Calculated properties

cubic cobalt manganese sulfide Co8MnS8 in Fm-3m by r²SCAN → volume-specific absorption cross-section σ_abs/V of a small sphere in H₂O (400–700 nm) 23 μm²/μm³, volume-specific absorption cross-section σ_abs/V of a small sphere in H₂O (700–1350 nm) 5.6 μm²/μm³
tetragonal intermetallic CaTa2Ir2 in I4/mmm by r²SCAN → volume-specific absorption cross-section σ_abs/V of a small sphere in H₂O (400–700 nm) 14 μm²/μm³, volume-specific absorption cross-section σ_abs/V of a small sphere in H₂O (700–1350 nm) 7.8 μm²/μm³
hexagonal intermetallic LaAu2Al3 in P6/mmm by r²SCAN → volume-specific absorption cross-section σ_abs/V of a small sphere in H₂O (400–700 nm) 16 μm²/μm³, volume-specific absorption cross-section σ_abs/V of a small sphere in H₂O (700–1350 nm) 5.2 μm²/μm³
orthorhombic intermetallic V2WFe in Pmma by r²SCAN → volume-specific absorption cross-section σ_abs/V of a small sphere in H₂O (400–700 nm) 11 μm²/μm³, volume-specific absorption cross-section σ_abs/V of a small sphere in H₂O (700–1350 nm) 3.6 μm²/μm³